Compound  Case  Functional  Remark  Log10 of the rate constant of molecular desorption in s⁻¹ (150 °C)  Log10 of the rate constant of molecular desorption in s⁻¹ (250 °C)  Log10 of the rate constant of molecular desorption in s⁻¹ (350 °C)
a-SiO2 slab with 4.1 surface OH per nm²  Mo(CO)6 adsorbed on a full inhibitor layer of butyl(dimethylamino)dimethylsilane (bound by SiMe2(nBu)(NMe2) + H* → SiC6H15* + C2H7N; 2.1 per nm²), 1.45 nm² surface unit cell  transition-state theory on optB88-vdW//r2SCAN+rVV10  not checked against measurements; one patch of a glass that a learned potential made; the slab has a lower form; with estimated vibrations  10.5  11.6  12.4